Task: estimate the r²SCAN result for AlInTi6N2 in Fm-3m, #225.
Answer: theoretical density 5.32 g/cm³, energy relative to the most stable decomposition products 43 meV/atom, cohesive energy 5.36 eV atom⁻¹ and density of states at the Fermi level 0.87 per eV per atom

Task: estimate the r²SCAN result for MoTi4C5 in I4/m, #87.
Answer: theoretical density 5.71 g/cm³, energy relative to the most stable decomposition products 16 meV/atom, cohesive energy 7.07 eV atom⁻¹ and density of states at the Fermi level 0.28 per eV per atom

Q: What does r²SCAN+U give for TlCo2Cl6 in P-31m?
A: The theoretical density is 4.14 g/cm³, the energy relative to the most stable decomposition products is 76 meV/atom and the density of states at the Fermi level is 0.23 per eV per atom.

Task: estimate the r²SCAN+rVV10 result for SrLiCl3 in P63/m, #176.
Answer: theoretical density 3.11 g/cm³, energy relative to the most stable decomposition products 74 meV/atom and cohesive energy 4.04 eV atom⁻¹

Q: What does r²SCAN+rVV10 give for Ge2RuI6 in C2/m, #12?
A: The theoretical density is 5.49 g/cm³ and the cohesive energy is 2.86 eV atom⁻¹.

Q: What does r²SCAN give for OsNbB in Pmma, #51?
A: The theoretical density is 13.23 g/cm³, the cohesive energy is 7.48 eV atom⁻¹ and the density of states at the Fermi level is 0.44 per eV per atom.

Q: What does r²SCAN give for LaPdGa in Pnma?
A: The theoretical density is 8.03 g/cm³, the energy relative to the most stable decomposition products is -27 meV/atom, the cohesive energy is 4.51 eV atom⁻¹ and the density of states at the Fermi level is 0.45 per eV per atom.

Task: estimate the r²SCAN+U result for LiTiO2 in I41/a.
Answer: theoretical density 3.79 g/cm³ and energy relative to the most stable decomposition products 20 meV/atom
Experimentally, LiTiO2 (Fm-3m) has a density of 3.8 g/cm³ (powder, cubic, disordered Li and Ti).

Q: What does r²SCAN give for Ti2FeRbO6 in Cmcm, #63?
A: The theoretical density is 3.98 g/cm³, the energy relative to the most stable decomposition products is 4 meV/atom and the cohesive energy is 5.93 eV atom⁻¹.

Task: estimate the r²SCAN result for K2CO3 in P-62m.
Answer: theoretical density 2.22 g/cm³, energy relative to the most stable decomposition products 27 meV/atom and cohesive energy 4.86 eV atom⁻¹
As measured, K2CO3 (monoclinic, P21/c) has a density of 2.43 g/cm³ (given as specific gravity).

Q: What does r²SCAN give for OsKO4 in I41/a, #88?
A: The theoretical density is 4.79 g/cm³, the energy relative to the most stable decomposition products is -33 meV/atom and the cohesive energy is 4.79 eV atom⁻¹.

Q: What does r²SCAN give for BiPd in I41/amd, #141?
A: The theoretical density is 12.11 g/cm³, the energy relative to the most stable decomposition products is 68 meV/atom, the cohesive energy is 3.42 eV atom⁻¹ and the density of states at the Fermi level is 0.48 per eV per atom.
As measured, BiPd (sobolevskite, P63/mmc) has a density of 11.88 g/cm³ (X-ray density).

Task: estimate the r²SCAN result for PrLi5O4 in I-4, #82.
Answer: theoretical density 4.14 g/cm³ and energy relative to the most stable decomposition products 104 meV/atom

Task: estimate the r²SCAN result for Hf2LuNaO4F4 in I-42m, #121.
Answer: theoretical density 8.21 g/cm³, energy relative to the most stable decomposition products 133 meV/atom and cohesive energy 6.50 eV atom⁻¹

Task: estimate the r²SCAN+rVV10 result for IrAgRb2Br6 in Fm-3m, #225.
Answer: theoretical density 5.40 g/cm³, energy relative to the most stable decomposition products 28 meV/atom and cohesive energy 3.15 eV atom⁻¹

Task: estimate the r²SCAN+rVV10 result for Hf4SiAsTe3 in R3m, #160.
Answer: theoretical density 9.30 g/cm³, energy relative to the most stable decomposition products 84 meV/atom, cohesive energy 5.59 eV atom⁻¹ and density of states at the Fermi level 0.48 per eV per atom

Q: What does r²SCAN+U give for PdCoK2F6 in P4/mmm, #123?
A: The theoretical density is 4.09 g/cm³.

Task: estimate the r²SCAN+rVV10 result for Ti3Al2S6Br6 in P-31m, #162.
Answer: theoretical density 3.77 g/cm³, energy relative to the most stable decomposition products 24 meV/atom and cohesive energy 4.28 eV atom⁻¹

Q: What does r²SCAN give for ZnLiGe in P-6m2, #187?
A: The theoretical density is 5.00 g/cm³, the energy relative to the most stable decomposition products is -9 meV/atom and the density of states at the Fermi level is 0.17 per eV per atom.

Task: estimate the GGA-PBE result for BiNa3O4 in C2/c, #15.
Answer: theoretical density 5.23 g/cm³ and cohesive energy 3.65 eV atom⁻¹

Q: What does r²SCAN give for CrNaH4 in P-421m, #113?
A: The theoretical density is 2.18 g/cm³ and the cohesive energy is 2.40 eV atom⁻¹.

Task: estimate the GGA-PBE result for Au7La2Sb3 in R32, #155.
Answer: theoretical density 11.86 g/cm³, energy relative to the most stable decomposition products 35 meV/atom, cohesive energy 3.67 eV atom⁻¹ and density of states at the Fermi level 0.30 per eV per atom

Q: What does r²SCAN+U give for SnFeSr2O6 in I4/m, #87?
A: The theoretical density is 5.96 g/cm³, the energy relative to the most stable decomposition products is 52 meV/atom and the density of states at the Fermi level is 0.02 per eV per atom.

Q: What does r²SCAN+U give for CoTl3Cl5 in I4/mcm, #140?
A: The theoretical density is 5.52 g/cm³ and the energy relative to the most stable decomposition products is -8 meV/atom.